With optB86b-vdW, we obtain for Cs1 Hg1 Sb1 (P6_3/mmc, No. 194) an atomic volume of 40 Å^3/atom.